In the lab, AlAs (F-43m) shows a band gap of 2.15 eV (300 K). At the hybrid DFT (HSE06) level, zinc-blende AlAs [F-43m] shows a theoretical largest gap near E_F of 2.491 eV and a theoretical HOMO-LUMO gap of 2.491 eV. At the DFT-PBEsol level, a Cu2Pt(100) slab [I4/mmm, #139] (5.5 Å thick film) shows a mean NN distance of 2.501 Å, a geometric slab thickness excluding atomic radii of 4.053 Å and a minimum nearest-neighbour distance of 2.450 Å. Measurements on CdSe (wurtzite, P63mc) find an ionisation energy of 6.62 eV ((110) face, photothreshold). At the DFT-PBE level, a zinc-blende cadmium selenide(110) slab [F-43m, #216] (11.0 Å thick film) shows an ionization potential (IP) of 5.7 eV. According to DFT-PBE, Al10As2P3Sb5 [Pm, #6] has a hole conductivity effective mass (directional harmonic mean) of 0.270 m_0.